Computed values

| Formula | Space group | System | Method | Result |
|---|---|---|---|---|
| CsBe4As3 | P4/mmm | - | G0W0 from r2SCAN (with r2SCAN's spin-orbit coupling added) | calculated least direct gap by G0W0 with spin-orbit coupling 1.66 eV; calculated excess of the least direct gap over the band gap by G0W0 with spin-orbit coupling 0.25 eV |
| rhombohedral BaCN2 | R-3m | - | r2SCAN+rVV10 | shear modulus 16 GPa; Young's modulus 43 GPa |
| monoclinic Ba2SrIn2Se6 | C2/m | - | r2SCAN+rVV10 | volume 32 Å³ per atom |
| rhombohedral Na2Pb2TeSe2 | R-3m | - | r2SCAN+rVV10 | bulk modulus 40 GPa |
| triclinic Ca6VMo5O24 | P-1 | - | r2SCAN+U | shear modulus 39 GPa; Young's modulus 102 GPa |
| Ba18Y11BiMo6O54 | P-1 | - | r2SCAN, without spin-orbit coupling, over all directions | electron effective mass 3.19 electron masses |
| monoclinic LiSr2Mg2ScN4 | P2_1/m | - | HSE06 | calculated least direct gap 3.30 eV; calculated band gap with spin-orbit coupling 3.12 eV |
| triclinic WSb2O6 | P1 | - | r2SCANh | formation energy -1.8 eV per atom |
| cubic ScCu4In | F-43m | - | LDA | magnetic moment 0.0 μB per atom |
| trigonal Pt2Nb4N3 | P-3m1 | - | r²SCAN | magnetic moment 0.0 μB per atom |
| ZnBe2N2 | P-3m1 | - | G0W0 with spin-orbit coupling | calculated band gap 5.0 eV |
| tetragonal YFe2Si2 | I4/mmm | (116) surface plane | r²SCAN | surface energy 1.8 J/m² |